First-principles data

[r2SCANh] Ra2TiPoO6 in Imm2: calculated Eg^dir = 3.89 eV, D_calc = 8.59 g/cm3, decomposition energy (negative if stable) = -3 meV/atom
[r²SCAN] NaNiO2 in Pmmn: calculated Eg^dir = 1.11 eV
[HSE06] CsRbSe in F-43m: calculated Eg^dir = 3.16 eV
[HSE06] In2SiBr6 in Fm-3m: calculated Eg^dir = 2.19 eV